DFT results

We ran DFT-r2SCAN on intermetallic TaRu3Ga2 (P4/mmm) and found that its reflectance (λ = 450 nm) is 51 %, its reflectance (λ = 550 nm) is 50 %, its reflectance (λ = 633 nm) is 48 % and its reflectance (λ = 650 nm) is 48 %.